Calculated properties

Dy2Ti2O7 (space group Fd-3m); r²SCAN0 (remark: 4f moments left out); magnetic moment: 0.00 μB per atom
As1 K1 (space group P212121); HSE; theoretical least direct gap: 1.33 eV
Cu1 S2 Sc1 (0001) (space group R-3m); r²SCAN; ionization energy: 5.21 eV
Bi3 La1 Te6 (space group R3m); r²SCAN; electronic permittivity: 18.00
Ge4Te3S (space group Pmn21); BSE on r²SCAN; linear dichroism of the S K edge: 0.11 Mb; depth of the S K edge's first peak under the conduction band by the Bethe-Salpeter equation: -1.1 eV
Sc2SnTe4 (space group C2/m); HSE; theoretical least direct gap: 0.98 eV
Te1 V3 (space group Pm-3n); G0W0 from r²SCAN; lifetime of electrons at 2 eV by G0W0: 5.4 fs; inelastic mean free path of electrons at 2 eV by G0W0: 0.9 nm; inelastic mean free path of electrons at 5 eV by G0W0: 0.7 nm; lifetime of holes at 2 eV by G0W0: 5.8 fs; inelastic mean free path of holes at 2 eV by G0W0: 1.2 nm
ordered CdTe0.5Se0.5 (112) (space group P-4m2); r²SCAN+rVV10; ionization energy: 5.70 eV